DFT results

## tetragonal CsNa2OCl (P4/mbm, #127)
MACE-MPA-0 (machine-learned potential) results
G_Hill: 13.97 GPa
VRH Young's modulus: 36.18 GPa
elastic modulus C11: 72.24 GPa
elastic modulus C12: 14.46 GPa
elastic modulus C13: 8.94 GPa
elastic modulus C33: 57.22 GPa

## monoclinic MgCdZn4Te6 (Cm, #8)
MACE-MPA-0 (machine-learned potential) results
G_Hill: 17.49 GPa
VRH Young's modulus: 46.13 GPa
VRH Poisson's ratio: 0.319
polycrystalline P-wave velocity: 3.599 km s⁻¹
isotropic aggregate V_S: 1.857 km s⁻¹
elastic Debye temperature θ_D: 195.5 K

## Hf3Pt5 (Pbam)
DFT (r2SCAN) results
G_Hill: 40.67 GPa
VRH Young's modulus: 114.6 GPa
VRH Poisson's ratio: 0.408
polycrystalline P-wave velocity: 3.822 km s⁻¹
isotropic aggregate V_S: 1.504 km s⁻¹
elastic Debye temperature θ_D: 195.7 K

## rhombohedral ordered In0.8Ga0.2As0.8P0.2 (R3m, #160)
PET-OMAD-S (machine-learned potential) results
G_Hill: 26.37 GPa
VRH Young's modulus: 68.46 GPa
elastic modulus C11: 95.78 GPa
elastic modulus C12: 37.48 GPa
elastic modulus C13: 33.59 GPa
elastic modulus C33: 108.3 GPa

## orthorhombic GdY2Zn6Al6 (Fmmm, #69)
PET-OMat-S (machine-learned potential) results
G_Hill: 45.40 GPa
VRH Young's modulus: 114.0 GPa
VRH Poisson's ratio: 0.256
polycrystalline P-wave velocity: 5.120 km s⁻¹
isotropic aggregate V_S: 2.932 km s⁻¹
elastic Debye temperature θ_D: 365.8 K

## trigonal In5AlP5Sb (P3m1, #156)
DFT-PBEsol results
G_Hill: 28.95 GPa
VRH Young's modulus: 75.31 GPa
elastic modulus C11: 106.0 GPa
elastic modulus C12: 44.13 GPa
elastic modulus C13: 36.79 GPa
elastic modulus C33: 119.6 GPa

## monoclinic ordered Cd2Ge0.5Si0.5O4 (P2/m, #10)
MACE-MPA-0 (machine-learned potential) results
G_Hill: 53.53 GPa
VRH Young's modulus: 143.9 GPa
VRH Poisson's ratio: 0.344
polycrystalline P-wave velocity: 5.712 km s⁻¹
isotropic aggregate V_S: 2.786 km s⁻¹
elastic Debye temperature θ_D: 410.8 K

## Cs2PtBr6 (Fm-3m), on the lattice of Cs2NpBr6
PBEsol+U results
G_Hill: 3.89 GPa
VRH Young's modulus: 9.27 GPa
elastic modulus C11: 9.78 GPa
elastic modulus C12: 2.60 GPa
elastic modulus C44: 4.10 GPa

## trigonal Ag3LaAs2 (P-3m1, #164)
PET-MAD-S 1.6 (machine-learned potential) results
G_Hill: 20.64 GPa
VRH Young's modulus: 56.69 GPa
elastic modulus C11: 142.6 GPa
elastic modulus C12: 63.93 GPa
elastic modulus C13: 45.84 GPa
elastic modulus C33: 94.99 GPa

## Ga4BP5 (I-4m2)
MACE-MPA-0 (machine-learned potential) results
G_Hill: 42.99 GPa
VRH Young's modulus: 110.7 GPa
elastic modulus C11: 142.5 GPa
elastic modulus C12: 40.07 GPa
elastic modulus C13: 69.46 GPa
elastic modulus C33: 139.2 GPa

## monoclinic Y4In2O (P21/m, #11)
MACE-MPA-0 (machine-learned potential) results
G_Hill: 22.96 GPa
VRH Young's modulus: 59.37 GPa
VRH Poisson's ratio: 0.293
polycrystalline P-wave velocity: 3.815 km s⁻¹
isotropic aggregate V_S: 2.065 km s⁻¹
elastic Debye temperature θ_D: 230.1 K

## orthorhombic La2Pt2Ag (Cmmm, #65)
MACE-MPA-0 (machine-learned potential) results
G_Hill: 21.42 GPa
VRH Young's modulus: 58.14 GPa
VRH Poisson's ratio: 0.357
polycrystalline P-wave velocity: 3.083 km s⁻¹
isotropic aggregate V_S: 1.453 km s⁻¹
elastic Debye temperature θ_D: 165.6 K

## trigonal TaMoCo8Al2 (P3m1, #156)
SevenNet-l3i5 (machine-learned potential) results
G_Hill: 58.73 GPa
VRH Young's modulus: 160.6 GPa
elastic modulus C11: 309.4 GPa
elastic modulus C12: 154.9 GPa
elastic modulus C13: 146.7 GPa
elastic modulus C33: 303.8 GPa

## monoclinic Hf2Ag2ZnF14 (C2/m, #12)
SevenNet-l3i5 (machine-learned potential) results
G_Hill: 26.15 GPa
VRH Young's modulus: 70.02 GPa
VRH Poisson's ratio: 0.339
polycrystalline P-wave velocity: 4.506 km s⁻¹
isotropic aggregate V_S: 2.225 km s⁻¹
elastic Debye temperature θ_D: 301.8 K

## tetragonal NaLaHf2O6 (P4/mmm, #123)
MACE-MPA-0 (machine-learned potential) results
G_Hill: 79.46 GPa
VRH Young's modulus: 206.8 GPa
elastic modulus C11: 318.4 GPa
elastic modulus C12: 79.97 GPa
elastic modulus C13: 108.8 GPa
elastic modulus C33: 331.4 GPa

## La2SnN2Se2 (I4/mmm)
DFT-PBEsol results
G_Hill: 56.18 GPa
VRH Young's modulus: 141.1 GPa
elastic modulus C11: 204.2 GPa
elastic modulus C12: 98.83 GPa
elastic modulus C13: 43.62 GPa

## monoclinic InSeF (C2/m, #12)
SevenNet-0+D3(BJ) (machine-learned potential) results
G_Hill: 17.70 GPa
VRH Young's modulus: 46.46 GPa
VRH Poisson's ratio: 0.313

## cubic GeO2 (Pa-3, #205)
DFT-PBEsol results
G_Hill: 153.9 GPa
VRH Young's modulus: 384.9 GPa
elastic modulus C11: 459.1 GPa
elastic modulus C12: 156.8 GPa
elastic modulus C44: 155.7 GPa
experimental value: GeO2 (amorphous, vitreous): Young's modulus = 43.3 GPa (298 K); GeO2 (rutile, P42/mnm): shear modulus = 150.9 GPa (293 K, Hill average of single-crystal elastic constants, ultrasonic pulse)

## CsAgO (I4/mmm), on the lattice of CsAuO
DFT-PBEsol results
G_Hill: 9.13 GPa
VRH Young's modulus: 24.41 GPa
elastic modulus C11: 41.82 GPa
elastic modulus C12: 17.94 GPa
elastic modulus C13: 14.48 GPa

## cubic Mo2CrMn (Fm-3m, #225)
SOGGA11 results
remark: doubtful
G_Hill: 87.11 GPa
VRH Poisson's ratio: 0.335
polycrystalline P-wave velocity: 6.217 km s⁻¹
isotropic aggregate V_S: 3.099 km s⁻¹
elastic Debye temperature θ_D: 432.9 K

## monoclinic NiGe2P3 (Cm, #8)
PET-OMat-S (machine-learned potential) results
G_Hill: 29.97 GPa
VRH Young's modulus: 79.98 GPa
VRH Poisson's ratio: 0.335
polycrystalline P-wave velocity: 5.283 km s⁻¹
isotropic aggregate V_S: 2.635 km s⁻¹
elastic Debye temperature θ_D: 329.6 K

## Ga4NPAs2 (P-4m2)
DFT (r2SCAN) results
G_Hill: 56.67 GPa
VRH Young's modulus: 141.3 GPa
elastic modulus C11: 181.0 GPa
elastic modulus C12: 36.15 GPa
elastic modulus C13: 65.73 GPa

## InAl3P4 (I4/mmm)
GFN1-xTB (tight binding) results
G_Hill: 36.35 GPa
VRH Young's modulus: 96.26 GPa
elastic modulus C11: 193.5 GPa
elastic modulus C12: 36.75 GPa
elastic modulus C13: 42.22 GPa
elastic modulus C33: 191.0 GPa

## tetragonal Ca3GeO5 (I4/mcm, #140)
DFT (r2SCAN) results
G_Hill: 59.72 GPa
VRH Young's modulus: 148.9 GPa
elastic modulus C11: 166.1 GPa
elastic modulus C12: 42.24 GPa
elastic modulus C13: 72.05 GPa

## orthorhombic Sc8AsP5Se2 (Immm, #71)
SevenNet-l3i5 (machine-learned potential) results
G_Hill: 43.54 GPa
VRH Young's modulus: 113.2 GPa
VRH Poisson's ratio: 0.301
polycrystalline P-wave velocity: 6.186 km s⁻¹
isotropic aggregate V_S: 3.303 km s⁻¹
elastic Debye temperature θ_D: 408.6 K

## triclinic ScZr2NbC4 (P-1, #2)
PET-OMAD-S (machine-learned potential) results
G_Hill: 151.2 GPa
VRH Young's modulus: 367.6 GPa
frequency of the highest optical mode at Γ in the computed cell: 699.0 cm⁻¹
total energy with respect to the P2/m-ordered phase: -3.652 meV/atom
VRH Poisson's ratio: 0.216
polycrystalline P-wave velocity: 8.128 km s⁻¹

## orthorhombic B3AlNP3 (Amm2, #38)
GFN1-xTB (tight binding) results
G_Hill: 91.89 GPa
VRH Young's modulus: 225.8 GPa
VRH Poisson's ratio: 0.229
theoretical Vickers hardness (H_v, empirical model): 13.88 GPa
polycrystalline P-wave velocity: 9.613 km s⁻¹
isotropic aggregate V_S: 5.702 km s⁻¹

## orthorhombic Fe3Cu (Cmcm, #63)
EAM (force field) results
G_Hill: 64.20 GPa
VRH Young's modulus: 169.2 GPa
frequency of the highest optical mode at Γ in the computed cell: 297.2 cm⁻¹
total energy with respect to the P63/mmc-ordered phase: -58.43 meV/atom
VRH Poisson's ratio: 0.318
polycrystalline P-wave velocity: 5.486 km s⁻¹

## trigonal CaB2O3F2 (P31m, #157)
DFT-PBEsol results
remark: doubtful: two programs disagree under PBEsol
G_Hill: 37.11 GPa
VRH Young's modulus: 96.34 GPa
VRH Poisson's ratio: 0.298

## orthorhombic YSc2InN4 (Pmmm, #47)
PET-OMat-S (machine-learned potential) results
G_Hill: 107.4 GPa
VRH Young's modulus: 266.2 GPa
VRH Poisson's ratio: 0.239
polycrystalline P-wave velocity: 7.421 km s⁻¹
isotropic aggregate V_S: 4.345 km s⁻¹
elastic Debye temperature θ_D: 613.9 K

## monoclinic Zn2HgS2Te (Cm, #8), in the Cd2HgS2Te lattice
PET-MAD-S 1.6 (machine-learned potential) results
G_Hill: 20.23 GPa
VRH Young's modulus: 48.20 GPa
VRH Poisson's ratio: 0.191
polycrystalline P-wave velocity: 3.233 km s⁻¹
isotropic aggregate V_S: 1.998 km s⁻¹
elastic Debye temperature θ_D: 214.6 K

## rhombohedral ordered Mg0.25Hg0.75S0.5Se0.5 (R3m, #160)
SevenNet-l3i5 (machine-learned potential) results
G_Hill: 14.19 GPa
VRH Young's modulus: 38.52 GPa
elastic modulus C11: 67.17 GPa
elastic modulus C12: 35.40 GPa
elastic modulus C13: 31.33 GPa
elastic modulus C33: 74.20 GPa